DFT results

Calculations on an Ir substitutional on Ga in wurtzite gallium nitride in P63mc (charge 0, spin 1, about Cs symmetry, nucleus: Ga with 4 N at 1.91 to 1.95 Å, 3.25 Å from the atom with the most spin, mean of 2 alike) with DFT-HSE06 yield a quadrupole coupling eQVzz/h of ⁶⁹Ga of -4.63 MHz, a field-gradient asymmetry η of 0.07, a net spin on the atom (in its Voronoi cell) of 0.015 electrons, a net s spin on the atom (in its PAW sphere) of 0.002 electrons, a net p spin on the atom (in its PAW sphere) of 0.002 electrons and a net d spin on the atom (in its PAW sphere) of 0.007 electrons.